anatase hafnia, (001) slab, t_film = 13.1 Å / HSE06@PBE / electron affinity: 1.7 eV [measured: HfO2 (phase not stated): electron affinity = 2.5 eV]
Ga4AlP5 (gallium aluminum phosphide) (I-4, no. 82), (100) slab, t_film = 17.4 Å / DFT-r2SCAN / electron affinity: 3.5 eV
gallium phosphate (GaPO4) (I-4, no. 82), (100) slab, t_film = 7.4 Å / DFT-r2SCAN / electron affinity: 5.2 eV
antifluorite K2PtCl6 (Fm-3m), (110) surface, 10.3 Å film / PBE0@PBE / electron affinity: 4.5 eV
CdHgZnTe3 (Imm2), (100) surface, 6.7 Å film / DFT-r2SCAN / electron affinity: 3.8 eV
germanium telluride (GeTe), (11-20)-cut slab, thickness ≈ 13 Å, Pb substituted for the outermost Ge / SCAN / electron affinity: 3.7 eV
Bi4SSeTe4 (C2/m), sheet, 2 layers / PBE+D3(BJ) / electron affinity: 4.6 eV
scrutinyite-type tin dioxide, (001) slab, t_film = 13.1 Å / DFT (LDA) / electron affinity: 7.0 eV [measured: SnO2 (P42/mnm): electron affinity = 4.3 eV]
CdGePAs (R3m), (11-20) surface, 4.1 Å film / DFT-r2SCAN / electron affinity: 4.4 eV
2H-tungsten ditelluride, isolated sheet, layer number N = 1 / rev-vdW-DF2 / electron affinity: 3.8 eV
GaAl3PAs3 (Cm, no. 8), (010) slab, t_film = 10.0 Å / DFT-PBE / electron affinity: 4.4 eV
LaYO3 (P21/m), (010) surface, 7.5 Å film / PBE0@PBE / electron affinity: 0.8 eV